Computed values

Task: estimate the r²SCAN result for an O atom (bonded to 1 In and 2 Ga; 2.66 Å from the defect) at an O vacancy (charge +2; the missing O was bonded to 2 Ga and 2 Zn; nearest metals Zn at 2.1 Å, Ga at 2.3 Å, Ga at 2.4 Å, Zn at 2.4 Å and Ga at 2.9 Å) in amorphous InGaZnO4 of low density (5.53 g/cm³) (remark: such values missed their lab check; a learned potential made the glass).
Answer: quadrupole coupling C_Q of ¹⁷O 4.92 MHz and field-gradient asymmetry η 0.82